crystal  method  lowest non-acoustic phonon frequency at Γ using the PBEsol functional (negative values denote imaginary modes) [cm^-1]  PBEsol wavenumber of the highest mode at q = 0 with no LO-TO correction [cm^-1]  lowest phonon frequency at cell-doubling q-points (PBEsol, negative if imaginary) [cm^-1]  most negative phonon frequency (PBEsol, 0 if no imaginary modes) [cm^-1]  ω_max (PBEsol phonons) [cm^-1]
CuAu I  PBEsol, harmonic  152  204  -13  -13  212